Simulation summary

Within r2SCAN, orthorhombic SnZnP14 in #62 is found to have a shear modulus of 21.6 GPa, a Young's modulus of 52.2 GPa, a Poisson ratio of 0.21, a density of 3.02 g/cm³, a hydrostatic bulk modulus of 22.6 GPa and a universal anisotropy index of 2.9.

Within r2SCAN, ThCr2Si2-type Co2PrP2 is found to have a shear modulus of 66.1 GPa, a Young's modulus of 166 GPa, a Poisson ratio of 0.25, a density of 6.91 g/cm³, a hydrostatic bulk modulus of 96.8 GPa and a universal anisotropy index of 3.0.

triclinic C2H18N8O8P2 in #2 was studied in r2SCAN+rVV10, where its shear modulus equals 10.8 GPa, its Young's modulus equals 27.2 GPa, its Poisson ratio equals 0.26, its density equals 1.78 g/cm³, its hydrostatic bulk modulus equals 13.6 GPa and its universal anisotropy index equals 4.5.

Within r2SCAN, rhombohedral Ir7La2 in #166 is found to have a shear modulus of 65.9 GPa, a Young's modulus of 179 GPa, a Poisson ratio of 0.36, a density of 16.4 g/cm³, a hydrostatic bulk modulus of 210 GPa and a universal anisotropy index of 0.98.

Within r2SCAN, Mg7Al in I4/mmm is found to have a shear modulus of 25.3 GPa, a Young's modulus of 63.6 GPa, a Poisson ratio of 0.25, a density of 1.89 g/cm³, a hydrostatic bulk modulus of 43.3 GPa and a universal anisotropy index of 0.28.

Within r2SCAN+U, monoclinic Ti2In3FeO10 in #4 is found to have a shear modulus of 91.9 GPa, a Young's modulus of 238 GPa, a Poisson ratio of 0.30, a density of 5.96 g/cm³, a hydrostatic bulk modulus of 190 GPa and a universal anisotropy index of 0.12.

Within r2SCAN, BaNiSi in Pnma is found to have a shear modulus of 23.6 GPa, a Young's modulus of 61.0 GPa, a Poisson ratio of 0.29, a density of 5.03 g/cm³, a hydrostatic bulk modulus of 46.8 GPa and a universal anisotropy index of 2.3.

Within r2SCAN, monoclinic Zn11PtSc in #12 is found to have a shear modulus of 45.3 GPa, a Young's modulus of 119 GPa, a Poisson ratio of 0.31, a density of 8.23 g/cm³, a hydrostatic bulk modulus of 107 GPa and a universal anisotropy index of 0.40.

Within r2SCAN, tetragonal Al5Co4Fe in #123 is found to have a shear modulus of 122 GPa, a Young's modulus of 294 GPa, a Poisson ratio of 0.20, a density of 6.10 g/cm³, a hydrostatic bulk modulus of 164 GPa and a universal anisotropy index of 0.28.

Within r2SCAN+rVV10, K2Hg3Ge2S8 in C2 is found to have a shear modulus of 12.1 GPa, a Young's modulus of 31.3 GPa, a Poisson ratio of 0.29, a density of 4.68 g/cm³, a hydrostatic bulk modulus of 24.1 GPa and a universal anisotropy index of 0.44. When K2Hg3Ge2S8 (α, orthorhombic, Aea2) is measured, the density is 4.674 g/cm³ (from X-ray cell).

CrFe2Pt in P4/mmm was studied in r2SCAN, where its shear modulus equals 108 GPa, its Young's modulus equals 270 GPa, its Poisson ratio equals 0.24, its density equals 11.3 g/cm³, its hydrostatic bulk modulus equals 176 GPa and its universal anisotropy index equals 0.76.

Within r2SCAN, orthorhombic CeTl2F6 in #71 is found to have a shear modulus of 8.6 GPa, a Young's modulus of 24.1 GPa, a Poisson ratio of 0.41, a density of 6.59 g/cm³, a hydrostatic bulk modulus of 42.8 GPa and a universal anisotropy index of 4.2.